Simulation summary

| compound | space group | case | method | remark | result |
|---|---|---|---|---|---|
| tetragonal Mn3Ag2Zn5 | No. 123 | - | rSCAN | - | electronic DOS in a window of about ±0.2 eV centered on the Fermi energy 0.430 states/eV per atom; spin polarization near the Fermi level -28.98 %; largest local magnetic moment (spin contribution) 3.364 μ_B |
| trigonal Ge2Ga2Te5 | No. 164 | +2.4% biaxial strain in the (0001) plane, other dimensions held | LDA | doubtful: the k-mesh, or the interpolation on it, may be too coarse | electronic DOS in a window of about ±0.2 eV centered on the Fermi energy 0.338 states/eV per atom |
| monoclinic HfPtNi2Si4 | No. 6 | - | LDA | - | electronic DOS in a window of about ±0.2 eV centered on the Fermi energy 0.405 states/eV per atom |
| tetragonal La2CrO4 | No. 139 | - | PBEsol | - | electronic DOS in a window of about ±0.2 eV centered on the Fermi energy 0.340 states/eV per atom; spin polarization near the Fermi level -63.59 %; largest local magnetic moment (spin contribution) 2.075 μ_B |